Calculated properties

[DFT-r2SCAN] a-InGaZnO4 cooled at a rate of 270 × 10¹² K/s, O atom (bonded to 1 In, 1 Ga and 1 Zn; 3.59 Å from the defect) at interstitial H (charge -1; as a hydroxyl; nearest metals Ga at 2.3 Å, Ga at 2.3 Å, Zn at 2.4 Å, Zn at 2.5 Å and In at 3.2 Å) (remark: not checked against measurements; a learned potential made the glass; metals trap two of the electrons, and in HSE06 such forms are almost never as stable as charge +1; includes a lasting rearrangement of the glass; without the cell's charged background, about 0.2 eV higher per unit of positive charge; with the core hole its sign may differ): initial-state contribution to the O 1s binding energy shift from the average over O atoms in the defect-free film = -0.23 eV, initial-state ΔBE(O 1s) vs. the same atom without the defect = -0.17 eV